Simulation summary

Ti4ZnN2 in Cmcm, no. 63, neutral C interstitial, relative to the pure elements, supercell of 42 atoms | r2SCAN | formation energy E_f: 1.12 eV